Computed values

[r²SCAN+rVV10] RbCe2Se6 [Immm]: plasma frequency = 0.53 eV, root-mean-square Fermi velocity = 0.66 ×10⁵ m/s, ρλ = 124 ×10⁻¹⁶ Ω m², lowest plasma frequency ωp = 0.05 eV, ωp,max = 0.90 eV, ρλ product along the best axis = 43.2 ×10⁻¹⁶ Ω m²
[DFT (r2SCAN)] SrY2Ru [P4/mmm]: plasma frequency = 0.62 eV, root-mean-square Fermi velocity = 1.89 ×10⁵ m/s, ρλ = 272 ×10⁻¹⁶ Ω m², lowest plasma frequency ωp = 0.51 eV, ωp,max = 0.79 eV, ρλ product along the best axis = 164 ×10⁻¹⁶ Ω m²